DFT results

According to PBEsol, Si: silicon with 1 B and 2 O added, and 2 Si removed, in charge state −1, structure 48afd5 has an E − E_start of -0.66 eV.